PBEsol on HSE06 geometries predicts that v(Ga)-F(N) in gallium(III) nitride (charge 0, spin 1/2, about C1 symmetry, nucleus: Ga with 4 N at 1.92 to 1.96 Å, 1.92 Å from the atom with the most spin) has a quadrupole coupling eQVzz/h of ⁶⁹Ga of 13.1 MHz and a net spin on the atom (in its Voronoi cell) of -0.003 electrons. HSE gives v(Ga)-Ti(Ga) in β-gallium(III) oxide (charge 0, spin 1, on the Ga site with 4 O at a mean 1.84 Å and the Ga site with 4 O at a mean 1.84 Å, about C2h symmetry, nucleus: Ga with 4 O at 1.83 to 1.88 Å, 3.25 Å from the atom with the most spin, mean of 4 alike) a quadrupole coupling eQVzz/h of ⁶⁹Ga of 14.9 MHz, a field-gradient asymmetry η of 0.52 and a net spin on the atom (in its Voronoi cell) of -0.001 electrons. r2SCAN on HSE06 geometries gives Cr(Ga) in IGZO in P2/m (Ga and Zn ordered in rows, charge +2, spin 1/2, about Cs symmetry, nucleus: Ga with 5 O at 1.86 to 2.10 Å, 3.33 Å from the atom with the most spin, mean of 2 alike) a quadrupole coupling eQVzz/h of ⁶⁹Ga of 24.9 MHz and a net spin on the atom (in its Voronoi cell) of 0.000 electrons.